{"formula": "monoclinic Co4B3", "sg": "C2/c", "xc": "PW91", "remark": "doubtful: it includes the strain energy of another functional's geometry", "formation energy per atom [eV/atom]": -0.28}
{"formula": "orthorhombic CoNiPAs", "sg": "Pmm2", "xc": "MACE-MPA-0 (machine-learned potential)", "formation energy per atom [eV/atom]": -0.34}
{"formula": "trigonal Ga5InAs6", "sg": "P3m1", "xc": "PET-OMat-S (machine-learned potential)", "formation energy per atom [eV/atom]": -0.30}
{"formula": "Ta2NbC3", "sg": "Immm", "xc": "AM05", "remark": "doubtful: it includes the strain energy of another functional's geometry", "formation energy per atom [eV/atom]": -0.65}
{"formula": "rhombohedral Pb2SiC2", "sg": "R3m", "xc": "DFT-r2SCAN", "remark": "doubtful: it includes the strain energy of another functional's geometry", "formation energy per atom [eV/atom]": 1.38}
{"formula": "cubic ScMg2TaS6", "sg": "Fm-3m", "xc": "DFT-PBEsol", "remark": "doubtful: it includes the strain energy of another functional's geometry", "formation energy per atom [eV/atom]": -0.76}
{"formula": "tetragonal Sr2TiRuO6", "sg": "I4/m", "xc": "DFT-PBE", "formation energy per atom [eV/atom]": -2.48}
{"formula": "cubic La2ScGaO6", "sg": "Fm-3m", "xc": "DFT-r2SCAN", "formation energy per atom [eV/atom]": -3.35}
{"formula": "orthorhombic In4PAs3", "sg": "Cmm2", "xc": "r²SCAN+D3(BJ)-ATM", "formation energy per atom [eV/atom]": -0.37}
{"formula": "rhombohedral PbVN2", "sg": "R-3m", "xc": "PET-OMat-S (machine-learned potential)", "formation energy per atom [eV/atom]": -0.07}
{"formula": "ZrS2", "sg": "I41/amd", "xc": "DFT (LDA)", "formation energy per atom [eV/atom]": -1.69, "expt.": "ZrS2 (hexagonal, P-3m1): formation enthalpy = -577.4 kJ/mol (298 K)"}
{"formula": "2H-AuAlO2", "sg": "P63/mmc", "xc": "MACE-MPA-0 (machine-learned potential)", "formation energy per atom [eV/atom]": -2.00}